Calculated properties

- InGaZnO4 in the amorphous state, O atom (bonded to 1 Ga and 3 Zn; to 1 Ga and 2 Zn without the defect; 3.26 Å from the defect) at an O vacancy holding one H (charge +1; as H on metal; the missing O was bonded to 1 In, 1 Ga and 2 Zn; nearest metals Ga at 1.9 Å, Zn at 2.3 Å, Zn at 2.4 Å, In at 2.5 Å and Zn at 3.2 Å): r2SCAN meta-GGA (remark: such values missed their lab check; a learned potential made the glass) C_Q(¹⁷O) 2.26 MHz, η (EFG) 0.73